Task: estimate the PET-OMat-S (machine-learned potential) result for Ir4Rh5 in I4/mmm.
Answer: mean atomic volume 14.2 Å3/atom

Q: What does r2SCAN+D3(BJ) give for MgZr3N4 in I4/mmm?
A: The mean atomic volume is 11.5 Å3/atom.

Task: estimate the PBEsol result for PbSi3C2Ge2 in Fmm2.
Answer: mean atomic volume 17.0 Å3/atom

Task: estimate the PBEsol result for Co3RuNi2Ga6 in I4mm.
Answer: mean atomic volume 12.0 Å3/atom

Q: What does vdW-DF3-opt2 give for Nb8NiPt3 in I4mm?
A: The mean atomic volume is 16.7 Å3/atom.

Task: estimate the r2SCAN result for In4Au8BiSb3 in Fmm2.
Answer: mean atomic volume 23.3 Å3/atom

Q: What does PBEsol give for YSc3BiTe3 in Amm2?
A: The mean atomic volume is 25.9 Å3/atom.

Task: estimate the r2SCAN+SOC result for CaRuIrSi2 in I-4m2.
Answer: mean atomic volume 16.8 Å3/atom

Q: What does PBEsol give for BaSc2As2 in I4/mmm?
A: The mean atomic volume is 25.8 Å3/atom.

Task: estimate the PET-OMat-S (machine-learned potential) result for YRhP in I41md.
Answer: mean atomic volume 18.8 Å3/atom

Q: What does PBEsol give for RuRh3 in I4/mmm?
A: The mean atomic volume is 13.5 Å3/atom.

Q: What does PET-OMat-S (machine-learned potential) give for La2PdN2 in I4/mmm?
A: The mean atomic volume is 18.0 Å3/atom.

Q: What does HSE06+D3 give for Mo2SSeTe2 in C2/m?
A: The mean atomic volume is 21.7 Å3/atom.

Q: What does EAM (force field) give for Ni3Cu4 in C2/m?
A: The mean atomic volume is 12.0 Å3/atom.

Task: estimate the PET-OMat-S (machine-learned potential) result for CoAgAl2 in P-3m1.
Answer: mean atomic volume 14.5 Å3/atom

Q: What does r2SCAN give for Ru2Pt2CuAgAl12 in I4mm?
A: The mean atomic volume is 17.2 Å3/atom.

Task: estimate the HSE06 result for RbYIn2I6 in R3.
Answer: mean atomic volume 49.3 Å3/atom

Task: estimate the r2SCAN result for Rb2HOBr in P21/m.
Answer: mean atomic volume 26.4 Å3/atom

Task: estimate the PBEsol result for Mn2FePtNi8 in Cm.
Answer: mean atomic volume 11.2 Å3/atom

Q: What does HSE06+D3 give for InGa3Te2Se2 in Cm?
A: The mean atomic volume is 29.1 Å3/atom.

Q: What does PBEsol give for CuMnGaS3 in P1?
A: The mean atomic volume is 19.0 Å3/atom.

Task: estimate the PET-MAD-S 1.6 (machine-learned potential) result for ScInGaAlN4 in Pm.
Answer: mean atomic volume 12.9 Å3/atom

Task: estimate the PET-MAD-S 1.6+D3(BJ) (machine-learned potential) result for SrB6 (strontium hexaboride) in Pm-3m.
Answer: mean atomic volume 10.3 Å3/atom

Q: What does r2SCAN+rVV10 give for Nb2Ni7 in C2/m?
A: The mean atomic volume is 11.8 Å3/atom.

Q: What does r2SCAN give for MgAgP in F-43m?
A: The mean atomic volume is 18.9 Å3/atom.

Task: estimate the r2SCAN result for Co2Cu3Al2 in R3m.
Answer: mean atomic volume 12.2 Å3/atom

Q: What does r2SCAN give for TiNb2Si5Ge in C2?
A: The mean atomic volume is 14.6 Å3/atom.

Q: What does PET-OMAD-S (machine-learned potential) give for LaY3Hf3 in Amm2?
A: The mean atomic volume is 26.8 Å3/atom.

Task: estimate the rev-vdW-DF2 result for W3SeS4Te in Cm.
Answer: mean atomic volume 19.9 Å3/atom

Task: estimate the r2SCAN result for KLiZnO2 in C2/m.
Answer: mean atomic volume 12.7 Å3/atom

Q: What does PBEsol give for Sc2MnNiO6 in P21/c (remark: not the ground state)?
A: The mean atomic volume is 9.6 Å3/atom.

Task: estimate the r2SCAN result for ilmenite-type CuVO3 in R-3.
Answer: mean atomic volume 9.9 Å3/atom